1. low-density amorphous InGaZnO4 (5.53 g/cm³), Ga atom (bonded to 4 O; 2.80 Å from the defect) at an O vacancy holding one H (charge +1; as H on metal; the missing O was bonded to 1 In, 1 Ga and 1 Zn; nearest metals Ga at 1.7 Å, Zn at 2.0 Å, In at 2.3 Å, Ga at 2.8 Å and Ga at 3.3 Å): LAK on r2SCAN geometries (remark: such values missed their lab check; a learned potential made the glass; includes a lasting rearrangement of the glass) C_Q(⁷¹Ga) 16.2 MHz